gaseous NBr2⁺ (singlet, cation of: nitrogen dibromide) was studied in B2GP-PLYP-D3(BJ)//ωB97X-D3(BJ), where its ΔE(singlet → triplet) excluding zero-point energy equals 0.41 eV. Within r2SCAN-D4//ωB97X-D3(BJ), gaseous TaFCl2 (name: dichlorofluorotantalum) (remark: a ground state's spin is unsure) is found to have a ΔE(singlet → triplet) excluding zero-point energy of 0.06 eV. gaseous MoCp(CO)(NO) (name: carbonyl(cyclopentadienyl)(nitrosyl)molybdenum) was studied in PBE0-D3(BJ)//ωB97X-D3(BJ), where its ΔE(singlet → triplet) excluding zero-point energy equals 0.19 eV. Within ωB97M-V//ωB97X-D3(BJ), gaseous HfMe3⁻ (singlet, anion of: trimethylhafnium) is found to have a ΔE(singlet → triplet) excluding zero-point energy of 0.63 eV. gaseous Ru(allyl)(cod)⁺ (singlet, cation of: (allyl)(1,5-cyclooctadiene)ruthenium) was studied in B2GP-PLYP-D3(BJ)//ωB97X-D3(BJ), where its ΔE(singlet → triplet) excluding zero-point energy equals 0.58 eV. gaseous ScMe (name: methylscandium) was studied in B2GP-PLYP-D3(BJ)//ωB97X-D3(BJ), where its ΔE(singlet → triplet) excluding zero-point energy equals 0.28 eV. Within r2SCAN-D4//ωB97X-D3(BJ), gaseous CHBr (name: bromomethylene) (remark: a ground state's spin is unsure) is found to have a ΔE(singlet → triplet) excluding zero-point energy of 0.00 eV. Within r2SCAN-D4//ωB97X-D3(BJ), gaseous Ru(allyl)⁻ (singlet, anion of: (allyl)ruthenium) (remark: a ground state's spin is unsure; lacks the spin-orbit correction) is found to have a ΔE(singlet → triplet) excluding zero-point energy of 0.04 eV and a relative electronic energy of the quintet (singlet = 0) of 0.33 eV.